1. Rb2CrSe2 (space group Ibam): r2SCAN+rVV10 electron effective mass along c 4.4 m0, electron m* (∥ a) 16 m0